Computed values

Q: What does binary-encounter-Bethe (BEB) theory on Hartree-Fock orbitals with an ωB97M-V threshold give for gaseous 1-C4H8 (name: 1-butene) (remark: not checked against measurements)?
A: The electron-impact ionization rate coefficient (Maxwellian electrons, kT = 2 eV) is 2.1e-16 m³/s, the electron-impact ionization rate coefficient (Maxwellian electrons, kT = 3 eV) is 1.8e-15 m³/s, the electron-impact ionization rate coefficient (Maxwellian electrons, kT = 5 eV) is 1.2e-14 m³/s and the electron-impact ionization rate coefficient (Maxwellian electrons, kT = 10 eV) is 6.6e-14 m³/s.

Task: estimate the binary-encounter-Bethe (BEB) theory on Hartree-Fock orbitals with an ωB97M-V threshold result for gaseous TeO2F2 (name: difluorodioxotellurium) (remark: not checked against measurements).
Answer: electron-impact ionization rate coefficient (Maxwellian electrons, kT = 2 eV) 2.6e-17 m³/s, electron-impact ionization rate coefficient (Maxwellian electrons, kT = 3 eV) 3.8e-16 m³/s, electron-impact ionization rate coefficient (Maxwellian electrons, kT = 5 eV) 4e-15 m³/s and electron-impact ionization rate coefficient (Maxwellian electrons, kT = 10 eV) 3.1e-14 m³/s

Task: estimate the binary-encounter-Bethe (BEB) theory on Hartree-Fock orbitals with an ωB97M-V threshold result for gaseous SeS (name: selenium monosulfide) (remark: not checked against measurements).
Answer: electron-impact ionization rate coefficient (Maxwellian electrons, kT = 2 eV) 4e-16 m³/s, electron-impact ionization rate coefficient (Maxwellian electrons, kT = 3 eV) 2.8e-15 m³/s, electron-impact ionization rate coefficient (Maxwellian electrons, kT = 5 eV) 1.6e-14 m³/s and electron-impact ionization rate coefficient (Maxwellian electrons, kT = 10 eV) 6.8e-14 m³/s

Q: What does binary-encounter-Bethe (BEB) theory on Hartree-Fock orbitals with an ωB97M-V threshold give for gaseous PO2(OH) (name: hydroxodioxophosphorus) (remark: not checked against measurements)?
A: The electron-impact ionization rate coefficient (Maxwellian electrons, kT = 2 eV) is 4e-17 m³/s, the electron-impact ionization rate coefficient (Maxwellian electrons, kT = 3 eV) is 5e-16 m³/s, the electron-impact ionization rate coefficient (Maxwellian electrons, kT = 5 eV) is 4.6e-15 m³/s and the electron-impact ionization rate coefficient (Maxwellian electrons, kT = 10 eV) is 3.2e-14 m³/s.

Task: estimate the binary-encounter-Bethe (BEB) theory on Hartree-Fock orbitals with an ωB97M-V threshold result for gaseous BMe3 (name: trimethylborane) (remark: not checked against measurements).
Answer: electron-impact ionization rate coefficient (Maxwellian electrons, kT = 2 eV) 1.8e-16 m³/s, electron-impact ionization rate coefficient (Maxwellian electrons, kT = 3 eV) 1.7e-15 m³/s, electron-impact ionization rate coefficient (Maxwellian electrons, kT = 5 eV) 1.3e-14 m³/s and electron-impact ionization rate coefficient (Maxwellian electrons, kT = 10 eV) 7.3e-14 m³/s

Task: estimate the binary-encounter-Bethe (BEB) theory on Hartree-Fock orbitals with an ωB97M-V threshold result for gaseous SiF(NH2)3 (name: triaminofluorosilane) (remark: not checked against measurements).
Answer: electron-impact ionization rate coefficient (Maxwellian electrons, kT = 2 eV) 2.1e-16 m³/s, electron-impact ionization rate coefficient (Maxwellian electrons, kT = 3 eV) 1.7e-15 m³/s, electron-impact ionization rate coefficient (Maxwellian electrons, kT = 5 eV) 1.1e-14 m³/s and electron-impact ionization rate coefficient (Maxwellian electrons, kT = 10 eV) 6.4e-14 m³/s

Q: What does binary-encounter-Bethe (BEB) theory on Hartree-Fock orbitals with an ωB97M-V threshold give for gaseous HfF4(AsH3) (name: (arsine)tetrafluorohafnium) (remark: not checked against measurements; Hartree-Fock's electronic state may differ from DFT's)?
A: The electron-impact ionization rate coefficient (Maxwellian electrons, kT = 2 eV) is 7.5e-17 m³/s, the electron-impact ionization rate coefficient (Maxwellian electrons, kT = 3 eV) is 8.7e-16 m³/s, the electron-impact ionization rate coefficient (Maxwellian electrons, kT = 5 eV) is 7.9e-15 m³/s and the electron-impact ionization rate coefficient (Maxwellian electrons, kT = 10 eV) is 5.5e-14 m³/s.

Task: estimate the binary-encounter-Bethe (BEB) theory on Hartree-Fock orbitals with an ωB97M-V threshold result for gaseous W(CO)2(NH3) (name: amminedicarbonyltungsten) (remark: not checked against measurements; Hartree-Fock's electronic state may differ from DFT's).
Answer: electron-impact ionization rate coefficient (Maxwellian electrons, kT = 2 eV) 1.7e-15 m³/s, electron-impact ionization rate coefficient (Maxwellian electrons, kT = 3 eV) 7.9e-15 m³/s, electron-impact ionization rate coefficient (Maxwellian electrons, kT = 5 eV) 3.3e-14 m³/s and electron-impact ionization rate coefficient (Maxwellian electrons, kT = 10 eV) 1.3e-13 m³/s

Task: estimate the binary-encounter-Bethe (BEB) theory on Hartree-Fock orbitals with an ωB97M-V threshold result for gaseous AgH (name: silver monohydride) (remark: not checked against measurements; Hartree-Fock's electronic state may differ from DFT's).
Answer: electron-impact ionization rate coefficient (Maxwellian electrons, kT = 2 eV) 2.5e-16 m³/s, electron-impact ionization rate coefficient (Maxwellian electrons, kT = 3 eV) 1.7e-15 m³/s, electron-impact ionization rate coefficient (Maxwellian electrons, kT = 5 eV) 9.3e-15 m³/s and electron-impact ionization rate coefficient (Maxwellian electrons, kT = 10 eV) 4.3e-14 m³/s

Task: estimate the binary-encounter-Bethe (BEB) theory on Hartree-Fock orbitals with an ωB97M-V threshold result for gaseous GeClI3 (name: chlorotriiodogermane) (remark: not checked against measurements).
Answer: electron-impact ionization rate coefficient (Maxwellian electrons, kT = 2 eV) 7.8e-16 m³/s, electron-impact ionization rate coefficient (Maxwellian electrons, kT = 3 eV) 6.2e-15 m³/s, electron-impact ionization rate coefficient (Maxwellian electrons, kT = 5 eV) 3.8e-14 m³/s and electron-impact ionization rate coefficient (Maxwellian electrons, kT = 10 eV) 1.7e-13 m³/s

Task: estimate the binary-encounter-Bethe (BEB) theory on Hartree-Fock orbitals with an ωB97M-V threshold result for gaseous CrO2I2 (name: diiododioxochromium) (remark: not checked against measurements; its ionization threshold is unsure; Hartree-Fock's electronic state may differ from DFT's).
Answer: electron-impact ionization rate coefficient (Maxwellian electrons, kT = 2 eV) 4.6e-16 m³/s, electron-impact ionization rate coefficient (Maxwellian electrons, kT = 3 eV) 3.6e-15 m³/s, electron-impact ionization rate coefficient (Maxwellian electrons, kT = 5 eV) 2.2e-14 m³/s and electron-impact ionization rate coefficient (Maxwellian electrons, kT = 10 eV) 1.1e-13 m³/s

Task: estimate the binary-encounter-Bethe (BEB) theory on Hartree-Fock orbitals with an ωB97M-V threshold result for gaseous GeFBr2 (name: dibromofluorogermyl radical) (remark: not checked against measurements).
Answer: electron-impact ionization rate coefficient (Maxwellian electrons, kT = 2 eV) 2.5e-16 m³/s, electron-impact ionization rate coefficient (Maxwellian electrons, kT = 3 eV) 2.2e-15 m³/s, electron-impact ionization rate coefficient (Maxwellian electrons, kT = 5 eV) 1.5e-14 m³/s and electron-impact ionization rate coefficient (Maxwellian electrons, kT = 10 eV) 8e-14 m³/s

Q: What does binary-encounter-Bethe (BEB) theory on Hartree-Fock orbitals with an ωB97M-V threshold give for gaseous Cu(OMe)2 (name: dimethoxocopper) (remark: not checked against measurements; its ionization threshold is unsure; Hartree-Fock's electronic state may differ from DFT's)?
A: The electron-impact ionization rate coefficient (Maxwellian electrons, kT = 2 eV) is 2.4e-16 m³/s, the electron-impact ionization rate coefficient (Maxwellian electrons, kT = 3 eV) is 1.9e-15 m³/s, the electron-impact ionization rate coefficient (Maxwellian electrons, kT = 5 eV) is 1.2e-14 m³/s and the electron-impact ionization rate coefficient (Maxwellian electrons, kT = 10 eV) is 6.9e-14 m³/s.

Q: What does binary-encounter-Bethe (BEB) theory on Hartree-Fock orbitals with an ωB97M-V threshold give for gaseous CF3NO (name: trifluoronitrosomethane) (remark: not checked against measurements)?
A: The electron-impact ionization rate coefficient (Maxwellian electrons, kT = 2 eV) is 4e-17 m³/s, the electron-impact ionization rate coefficient (Maxwellian electrons, kT = 3 eV) is 3.8e-16 m³/s, the electron-impact ionization rate coefficient (Maxwellian electrons, kT = 5 eV) is 3.3e-15 m³/s and the electron-impact ionization rate coefficient (Maxwellian electrons, kT = 10 eV) is 2.5e-14 m³/s.

Task: estimate the binary-encounter-Bethe (BEB) theory on Hartree-Fock orbitals with an ωB97M-V threshold result for gaseous WCl4(NH2) (name: amidotetrachlorotungsten) (remark: not checked against measurements; Hartree-Fock's electronic state may differ from DFT's).
Answer: electron-impact ionization rate coefficient (Maxwellian electrons, kT = 2 eV) 3.1e-16 m³/s, electron-impact ionization rate coefficient (Maxwellian electrons, kT = 3 eV) 2.9e-15 m³/s, electron-impact ionization rate coefficient (Maxwellian electrons, kT = 5 eV) 2.1e-14 m³/s and electron-impact ionization rate coefficient (Maxwellian electrons, kT = 10 eV) 1.2e-13 m³/s

Q: What does binary-encounter-Bethe (BEB) theory on Hartree-Fock orbitals with an ωB97M-V threshold give for gaseous Rh(acac) (name: (acetylacetonato)rhodium) (remark: not checked against measurements; Hartree-Fock's electronic state may differ from DFT's; a ground state's spin is unsure; spin-contaminated)?
A: The electron-impact ionization rate coefficient (Maxwellian electrons, kT = 2 eV) is 1e-15 m³/s, the electron-impact ionization rate coefficient (Maxwellian electrons, kT = 3 eV) is 6e-15 m³/s, the electron-impact ionization rate coefficient (Maxwellian electrons, kT = 5 eV) is 3.1e-14 m³/s and the electron-impact ionization rate coefficient (Maxwellian electrons, kT = 10 eV) is 1.4e-13 m³/s.

Q: What does binary-encounter-Bethe (BEB) theory on Hartree-Fock orbitals with an ωB97M-V threshold give for gaseous BiCl (name: bismuth monochloride) (remark: not checked against measurements)?
A: The electron-impact ionization rate coefficient (Maxwellian electrons, kT = 2 eV) is 7.2e-16 m³/s, the electron-impact ionization rate coefficient (Maxwellian electrons, kT = 3 eV) is 4.2e-15 m³/s, the electron-impact ionization rate coefficient (Maxwellian electrons, kT = 5 eV) is 2e-14 m³/s and the electron-impact ionization rate coefficient (Maxwellian electrons, kT = 10 eV) is 8e-14 m³/s.

Task: estimate the binary-encounter-Bethe (BEB) theory on Hartree-Fock orbitals with an ωB97M-V threshold result for gaseous iPr-amd (name: the neutral radical of the N,N'-diisopropylacetamidinato ligand) (remark: not checked against measurements).
Answer: electron-impact ionization rate coefficient (Maxwellian electrons, kT = 2 eV) 3.4e-16 m³/s, electron-impact ionization rate coefficient (Maxwellian electrons, kT = 3 eV) 3.2e-15 m³/s, electron-impact ionization rate coefficient (Maxwellian electrons, kT = 5 eV) 2.4e-14 m³/s and electron-impact ionization rate coefficient (Maxwellian electrons, kT = 10 eV) 1.4e-13 m³/s

Q: What does binary-encounter-Bethe (BEB) theory on Hartree-Fock orbitals with an ωB97M-V threshold give for gaseous BFBr2 (name: dibromofluoroborane) (remark: not checked against measurements)?
A: The electron-impact ionization rate coefficient (Maxwellian electrons, kT = 2 eV) is 1.8e-16 m³/s, the electron-impact ionization rate coefficient (Maxwellian electrons, kT = 3 eV) is 1.7e-15 m³/s, the electron-impact ionization rate coefficient (Maxwellian electrons, kT = 5 eV) is 1.2e-14 m³/s and the electron-impact ionization rate coefficient (Maxwellian electrons, kT = 10 eV) is 6.7e-14 m³/s.

Q: What does binary-encounter-Bethe (BEB) theory on Hartree-Fock orbitals with an ωB97M-V threshold give for gaseous ZnEt(NEt2) (name: (diethylamido)(ethyl)zinc) (remark: not checked against measurements)?
A: The electron-impact ionization rate coefficient (Maxwellian electrons, kT = 2 eV) is 8.3e-16 m³/s, the electron-impact ionization rate coefficient (Maxwellian electrons, kT = 3 eV) is 5.1e-15 m³/s, the electron-impact ionization rate coefficient (Maxwellian electrons, kT = 5 eV) is 2.9e-14 m³/s and the electron-impact ionization rate coefficient (Maxwellian electrons, kT = 10 eV) is 1.5e-13 m³/s.

Q: What does binary-encounter-Bethe (BEB) theory on Hartree-Fock orbitals with an ωB97M-V threshold give for gaseous SiMe(OH)2 (name: dihydroxo(methyl)silicon) (remark: not checked against measurements)?
A: The electron-impact ionization rate coefficient (Maxwellian electrons, kT = 2 eV) is 3.9e-16 m³/s, the electron-impact ionization rate coefficient (Maxwellian electrons, kT = 3 eV) is 2.2e-15 m³/s, the electron-impact ionization rate coefficient (Maxwellian electrons, kT = 5 eV) is 1.2e-14 m³/s and the electron-impact ionization rate coefficient (Maxwellian electrons, kT = 10 eV) is 6e-14 m³/s.

Task: estimate the binary-encounter-Bethe (BEB) theory on Hartree-Fock orbitals with an ωB97M-V threshold result for gaseous InCl(NEt2) (name: chloro(diethylamido)indium) (remark: not checked against measurements).
Answer: electron-impact ionization rate coefficient (Maxwellian electrons, kT = 2 eV) 7e-16 m³/s, electron-impact ionization rate coefficient (Maxwellian electrons, kT = 3 eV) 4.8e-15 m³/s, electron-impact ionization rate coefficient (Maxwellian electrons, kT = 5 eV) 2.8e-14 m³/s and electron-impact ionization rate coefficient (Maxwellian electrons, kT = 10 eV) 1.4e-13 m³/s

Task: estimate the binary-encounter-Bethe (BEB) theory on Hartree-Fock orbitals with an ωB97M-V threshold result for gaseous Mo(OEt) (name: ethoxomolybdenum) (remark: not checked against measurements; Hartree-Fock's electronic state may differ from DFT's).
Answer: electron-impact ionization rate coefficient (Maxwellian electrons, kT = 2 eV) 8.2e-16 m³/s, electron-impact ionization rate coefficient (Maxwellian electrons, kT = 3 eV) 4.5e-15 m³/s, electron-impact ionization rate coefficient (Maxwellian electrons, kT = 5 eV) 2.2e-14 m³/s and electron-impact ionization rate coefficient (Maxwellian electrons, kT = 10 eV) 9.8e-14 m³/s

Task: estimate the binary-encounter-Bethe (BEB) theory on Hartree-Fock orbitals with an ωB97M-V threshold result for gaseous CrBr (name: chromium monobromide) (remark: not checked against measurements; Hartree-Fock's electronic state may differ from DFT's).
Answer: electron-impact ionization rate coefficient (Maxwellian electrons, kT = 2 eV) 5.2e-16 m³/s, electron-impact ionization rate coefficient (Maxwellian electrons, kT = 3 eV) 3.4e-15 m³/s, electron-impact ionization rate coefficient (Maxwellian electrons, kT = 5 eV) 1.8e-14 m³/s and electron-impact ionization rate coefficient (Maxwellian electrons, kT = 10 eV) 7.4e-14 m³/s

Q: What does binary-encounter-Bethe (BEB) theory on Hartree-Fock orbitals with an ωB97M-V threshold give for gaseous CoCp(CO)(N2) (name: carbonyl(cyclopentadienyl)(dinitrogen)cobalt) (remark: not checked against measurements; its ionization threshold is unsure; Hartree-Fock's electronic state may differ from DFT's; a ground state's spin is unsure)?
A: The electron-impact ionization rate coefficient (Maxwellian electrons, kT = 2 eV) is 8.9e-16 m³/s, the electron-impact ionization rate coefficient (Maxwellian electrons, kT = 3 eV) is 4.7e-15 m³/s, the electron-impact ionization rate coefficient (Maxwellian electrons, kT = 5 eV) is 2.4e-14 m³/s and the electron-impact ionization rate coefficient (Maxwellian electrons, kT = 10 eV) is 1.2e-13 m³/s.

Q: What does binary-encounter-Bethe (BEB) theory on Hartree-Fock orbitals with an ωB97M-V threshold give for gaseous WCp(CO)2(NO) (name: dicarbonyl(cyclopentadienyl)(nitrosyl)tungsten) (remark: not checked against measurements; Hartree-Fock's electronic state may differ from DFT's)?
A: The electron-impact ionization rate coefficient (Maxwellian electrons, kT = 2 eV) is 1.1e-15 m³/s, the electron-impact ionization rate coefficient (Maxwellian electrons, kT = 3 eV) is 6.4e-15 m³/s, the electron-impact ionization rate coefficient (Maxwellian electrons, kT = 5 eV) is 3.3e-14 m³/s and the electron-impact ionization rate coefficient (Maxwellian electrons, kT = 10 eV) is 1.6e-13 m³/s.

Q: What does binary-encounter-Bethe (BEB) theory on Hartree-Fock orbitals with an ωB97M-V threshold give for gaseous GeMe2Br (name: bromodimethylgermanium) (remark: not checked against measurements)?
A: The electron-impact ionization rate coefficient (Maxwellian electrons, kT = 2 eV) is 5.7e-16 m³/s, the electron-impact ionization rate coefficient (Maxwellian electrons, kT = 3 eV) is 3.8e-15 m³/s, the electron-impact ionization rate coefficient (Maxwellian electrons, kT = 5 eV) is 2.2e-14 m³/s and the electron-impact ionization rate coefficient (Maxwellian electrons, kT = 10 eV) is 1e-13 m³/s.

Q: What does binary-encounter-Bethe (BEB) theory on Hartree-Fock orbitals with an ωB97M-V threshold give for gaseous SiH(OH)2 (name: hydridodihydroxosilicon) (remark: not checked against measurements)?
A: The electron-impact ionization rate coefficient (Maxwellian electrons, kT = 2 eV) is 2.8e-16 m³/s, the electron-impact ionization rate coefficient (Maxwellian electrons, kT = 3 eV) is 1.7e-15 m³/s, the electron-impact ionization rate coefficient (Maxwellian electrons, kT = 5 eV) is 9e-15 m³/s and the electron-impact ionization rate coefficient (Maxwellian electrons, kT = 10 eV) is 4.4e-14 m³/s.

Q: What does binary-encounter-Bethe (BEB) theory on Hartree-Fock orbitals with an ωB97M-V threshold give for gaseous PtF3 (name: platinum trifluoride) (remark: not checked against measurements; Hartree-Fock's electronic state may differ from DFT's)?
A: The electron-impact ionization rate coefficient (Maxwellian electrons, kT = 2 eV) is 2e-17 m³/s, the electron-impact ionization rate coefficient (Maxwellian electrons, kT = 3 eV) is 3.2e-16 m³/s, the electron-impact ionization rate coefficient (Maxwellian electrons, kT = 5 eV) is 3.6e-15 m³/s and the electron-impact ionization rate coefficient (Maxwellian electrons, kT = 10 eV) is 3e-14 m³/s.

Q: What does binary-encounter-Bethe (BEB) theory on Hartree-Fock orbitals with an ωB97M-V threshold give for gaseous AlMePh (name: methyl(phenyl)aluminium) (remark: not checked against measurements)?
A: The electron-impact ionization rate coefficient (Maxwellian electrons, kT = 2 eV) is 1.3e-15 m³/s, the electron-impact ionization rate coefficient (Maxwellian electrons, kT = 3 eV) is 6.9e-15 m³/s, the electron-impact ionization rate coefficient (Maxwellian electrons, kT = 5 eV) is 3.4e-14 m³/s and the electron-impact ionization rate coefficient (Maxwellian electrons, kT = 10 eV) is 1.5e-13 m³/s.

Q: What does binary-encounter-Bethe (BEB) theory on Hartree-Fock orbitals with an ωB97M-V threshold give for gaseous ZnH(NEt2) (name: (diethylamido)hydridozinc) (remark: not checked against measurements)?
A: The electron-impact ionization rate coefficient (Maxwellian electrons, kT = 2 eV) is 6.4e-16 m³/s, the electron-impact ionization rate coefficient (Maxwellian electrons, kT = 3 eV) is 3.9e-15 m³/s, the electron-impact ionization rate coefficient (Maxwellian electrons, kT = 5 eV) is 2.2e-14 m³/s and the electron-impact ionization rate coefficient (Maxwellian electrons, kT = 10 eV) is 1.1e-13 m³/s.

Task: estimate the binary-encounter-Bethe (BEB) theory on Hartree-Fock orbitals with an ωB97M-V threshold result for gaseous Mg(NH2)(NEt2) (name: amido(diethylamido)magnesium) (remark: not checked against measurements).
Answer: electron-impact ionization rate coefficient (Maxwellian electrons, kT = 2 eV) 9.1e-16 m³/s, electron-impact ionization rate coefficient (Maxwellian electrons, kT = 3 eV) 5.3e-15 m³/s, electron-impact ionization rate coefficient (Maxwellian electrons, kT = 5 eV) 2.9e-14 m³/s and electron-impact ionization rate coefficient (Maxwellian electrons, kT = 10 eV) 1.4e-13 m³/s